am-In2O3, In atom (with a share of the trapped electrons; neighbours O at 2.12, 2.14, 2.22 and 2.25 Å; nearest metal In at 3.16 Å; 2.46 Å from the defect) at interstitial H (charge -1; as a hydroxyl; nearest metals In at 2.5 Å, In at 2.7 Å, In at 2.8 Å, In at 2.9 Å and In at 2.9 Å); LAK on r²SCAN geometries (remark: such values missed their lab check, which had only other elements; a learned potential made the glass; it may ionize in a larger cell; metals trap two of the electrons, and in HSE06 such forms are almost never as stable as charge +1; includes a lasting rearrangement of the glass); ¹¹⁵In quadrupolar coupling constant C_Q -138 MHz; η (EFG) 0.57
amorphous InGaZnO_x (In/Ga/Zn molar ratio 10/1/1), In atom (bonded to 6 O; 3.97 Å from the defect) at an O vacancy with one H 3.3 Å away (charge -1; as H on metal; the missing O was bonded to 2 Ga and 1 Zn; the metals nearest to the vacant site are Ga at 1.6 Å, In at 2.0 Å, Ga at 2.2 Å, Zn at 3.3 Å and In at 3.7 Å); HSE06 on r²SCAN geometries (remark: such values missed their lab check, which had only other elements; a learned potential made the glass; it may ionize in a larger cell; metals trap two of the electrons, and in HSE06 such forms are almost never as stable as charge +1; includes a lasting rearrangement of the glass); ¹¹⁵In quadrupolar coupling constant C_Q 60 MHz
amorphous indium zinc oxide with an atomic In:Zn ratio of 1:2, In atom (bonded to 6 O; 3.60 Å from the defect) at an O vacancy holding one H (charge -1; as H on metal; the missing O was bonded to 4 Zn; nearest metals Zn at 1.6 Å, Zn at 1.6 Å, Zn at 1.8 Å, Zn at 2.1 Å and Zn at 3.3 Å); r2SCAN (remark: such values missed their lab check, which had only other elements; a learned potential made the glass; it may ionize in a larger cell; metals trap two of the electrons, and in HSE06 such forms are almost never as stable as charge +1); ¹¹⁵In quadrupolar coupling constant C_Q -267 MHz; η (EFG) 0.76
amorphous In-Ga-Zn oxide (In:Ga:Zn = 3:1:1), In atom (bonded to 5 O at 2.10 to 2.17 Å), defect-free, quenched sample 5; r2SCAN (remark: such values missed their lab check, which had only other elements; a learned potential made the glass); ¹¹⁵In quadrupolar coupling constant C_Q 208 MHz; η (EFG) 0.11
amorphous InGaZnO_x (In/Ga/Zn molar ratio 3/2/1), In atom (bonded to 6 O at 2.11 to 2.23 Å), pristine structure from quench run 5; r2SCAN (remark: such values missed their lab check, which had only other elements; a learned potential made the glass; the sign means little, as η is near 1); ¹¹⁵In quadrupolar coupling constant C_Q -56 MHz; η (EFG) 0.99
amorphous InGaZnO_x (In/Ga/Zn molar ratio 5/1/3), In atom (bonded to 5 O at 2.06 to 2.49 Å), pristine structure from quench run 6; HSE06 on r²SCAN geometries (remark: such values missed their lab check, which had only other elements; a learned potential made the glass); ¹¹⁵In quadrupolar coupling constant C_Q -156 MHz
amorphous indium gallium oxide with an atomic In:Ga ratio of 3:1, In atom (bonded to 6 O; 3.62 Å from the defect) at interstitial H (charge -1; as H on metal; nearest metals In at 1.8 Å, Ga at 2.1 Å, In at 2.7 Å, In at 2.9 Å and In at 3.3 Å); r2SCAN (remark: such values missed their lab check, which had only other elements; a learned potential made the glass; usually not the lowest form at this charge); ¹¹⁵In quadrupolar coupling constant C_Q -130 MHz; η (EFG) 0.63
amorphous InGaZnO_x (In/Ga/Zn molar ratio 2/1/2), In atom (bonded to 6 O; to 5 O without the defect; 3.92 Å from the defect) at an O vacancy (charge 0; the missing O was bonded to 2 In and 1 Zn; nearest metals In at 1.9 Å, Zn at 2.3 Å, Zn at 2.6 Å, In at 2.7 Å and Zn at 3.2 Å); HSE06 on r²SCAN geometries (remark: such values missed their lab check, which had only other elements; a learned potential made the glass; it may ionize in a larger cell); ¹¹⁵In quadrupolar coupling constant C_Q 215 MHz